Simulation summary

HSE12s+SOC predicts that In<sub>2</sub>SnTeO<sub>8</sub>(0 1 0) (Cmmm) (7.0 Å thick film) has an ionization potential of 9.14 eV.

vdW-DF3-opt1 predicts that Sc<sub>2</sub>Te<sub>3</sub>(11-20) (R-3) (10.6 Å thick film) has an ionization potential of 5.65 eV.

PBEsol predicts that GdZnSn<sub>2</sub>(1 0 1) (P4/nmm) (11.9 Å thick film) has a net magnetic moment of 1.76 μB per atom.

r2SCAN gives ScZr4Cu (P4/mmm) a formation energy of -0.04 eV per atom.